| Compound | Symmetry | System | Functional | IP [eV] |
|---|---|---|---|---|
| GeSi7(111) surface | P-43m, No. 215 | outermost layer 4 Si, subsurface GeSi3, from the bulk band edges | r2SCAN | 5.05 |
| BaAg2GeSeS3(11-1) surface | P1, No. 1 | outermost layer Ag, subsurface SeS, from the bulk band edges | HSE06 | 5.00 |
| Ruddlesden-Popper Sr3Fe2O6(101) surface | - | outermost layer FeO, subsurface O, from the bulk band edges | HSE06 | 5.32 |
| rubidium fluorosulfite(001) surface | P2_1/m, No. 11 | outermost layer 2 O, subsurface Rb, from the bulk band edges | r2SCAN | 6.38 |
| Ba3GeO5(100) surface | P4/ncc, No. 130 | outermost layer Ba, subsurface O, from the bulk band edges | r2SCAN | 2.13 |
| Mg6NiO8(100) surface | Fm-3m, No. 225 | outermost layer Mg2NiO4, subsurface O, from the bulk band edges | HSE06 | 6.97 |
| AgCd2AlS4(110) surface | I-42m, No. 121 | outermost layer S, subsurface 2 Cd, from the bulk band edges | HSE06 | 6.71 |
| In3AlSb4(210) surface | P-43m, No. 215 | outermost layer Sb, subsurface 2 In, from the bulk band edges | r2SCAN+rVV10 | 4.45 |
| Nb2RuPdSn2(001) surface | I-42d, No. 122 | outermost layer RuPd, subsurface Nb2Sn2, from the bulk band edges | r2SCAN | 4.35 |
| Ba4Hf3O10(100) surface | I4/mmm, No. 139 | outermost layer Ba4Hf3O10, subsurface Ba4Hf3O10, from the bulk band edges | HSE06 | 5.34 |
| CaFe3O(PO4)3(001) surface | P2_1/m, No. 11 | outermost layer O, subsurface 3 O, from the bulk band edges | HSE06 | 9.35 |
| half-Heusler TiIrSb(100) surface | - | outermost layer a half-occupied layer of Ir, subsurface TiSb, from the bulk band edges | HSE06 | 4.72 |
| K3Zn2F7 | I4/mmm | (101) surface, ending in half a plane of K over F, K and F, from the bulk band edges | r2SCAN | 5.83 |
| Ba2Sb3 | P21/c | (010) surface, ending in Sb over Sb (out of BaSb), Ba (out of BaSb) and Sb, from the bulk band edges | HSE06 | 3.72 |
| InAlVF6(0001) surface | P312, No. 149 | outermost layer a half-occupied layer of In, subsurface 3 F, from the bulk band edges | HSE06 | 4.82 |
| Au2Sb3Xe2F19 | P-1 | (010) surface, ending in half a plane of F over Xe, from the bulk band edges | r2SCAN+rVV10 | 8.00 |